formula; system; method; remark; ΔBE(Ga 2p) relative to the Ga mean in the defect-free film [eV]
amorphous InGaZnO4 with a low mass density of 5.24 g cm⁻³; "Ga atom (with a share of the trapped electrons; neighbours O at 1.89, 1.97 and 2.03 Å; nearest metal Zn at 2.46 Å; 2.71 Å from the defect) at interstitial H (charge -1; as a hydroxyl; nearest metals In at 2.6 Å, In at 2.6 Å, Ga at 2.7 Å, Ga at 2.8 Å and In at 2.8 Å)"; HSE06 ΔSCF on r2SCAN geometries; "not checked against measurements; a learned potential made the glass; metals trap two of the electrons, and in HSE06 such forms are almost never as stable as charge +1; without the cell's charged background, about 0.2 eV higher per unit of positive charge"; -0.45